First-principles data

Formula  Space group  Theory  Remark  Result
RhNi$_{2}$FeN  P4/mmm, No. 123  r2SCAN  -  reflectance (450 nm) 47 %; reflectance (550 nm) 51 %; reflectance (633 nm) 54 %; reflectance (650 nm) 54 %
Ga$_{2}$Ba$_{6}$NF  Fm$\bar{3}$m, No. 225  r2SCAN+rVV10  -  electrons per atom (filled shells, N 2p) 4.8; band centre from the Fermi level (filled shells, N 2p) -2.11 eV; electrons per atom (filled shells, F 2p) 5.7; band centre from the Fermi level (filled shells, F 2p) -7.35 eV
ReMgLi$_{4}$O$_{6}$  C2, No. 5  r2SCAN  -  magnetic moment 0.00 μB/atom
Ir$_{2}$Ta  Cmmm, No. 65  r2SCAN  -  interband ε2 (3 eV) 30; interband ε2 (5 eV) 16
ScTm$_{2}$Na$_{3}$O$_{6}$  C2/m, No. 12  HSE06  4f levels left out  calculated least direct gap 6.16 eV
InCs$_{4}$AsCl$_{12}$  P4/mmm, No. 123  r2SCAN+rVV10  -  electron density of states mass 1.3 m_e; effective density of conduction states at 300 K 3.6e+19 per cm³; distance to the next conduction band 3.63 eV; hole mass 2.5 m_e; hole density of states mass 3.8 m_e; effective density of valence states at 300 K 1.8e+20 per cm³
Cu$_{2}$Ni$_{3}$Ca  P6/mmm, No. 191  r2SCAN  -  hydrostatic bulk modulus 121 GPa
UAu2Sn  I4/mmm  r2SCAN  -  electrons per atom (filled shells, U 6d) 2.8; band centre from the Fermi level (filled shells, U 6d) -3.55 eV; electrons per atom (filled shells, U 5f) 3.1; band centre from the Fermi level (filled shells, U 5f) -0.81 eV; electrons per atom (filled shells, Au 5d) 9.5; band centre from the Fermi level (filled shells, Au 5d) -5.04 eV
Cr$_{4}$CdCuSe$_{8}$  F$\bar{4}$3m, No. 216  r2SCAN  -  site moments (Cu) -0.17 μB; site moments (Cr) 2.92 μB
Rh$_{4}$Hf  I4/m, No. 87  r2SCAN  -  colour CIELAB (L*) 87; colour CIELAB (a*) 1; colour CIELAB (b*) 0.00; colour CIELAB (C*) 1
BiCsSe$_{2}$  R3m, No. 160  r2SCAN+SOC  -  valence spin splitting 63 meV; conduction spin splitting 0.00 meV; conduction spin splitting coefficient α 0.05 eV Å
Sn$_{3}$Ir$_{2}$Sc$_{3}$  P$\bar{6}$2m, No. 189  r2SCAN  -  resistivity times mean free path along worst axis 25.2 ×10⁻¹⁶ Ω m²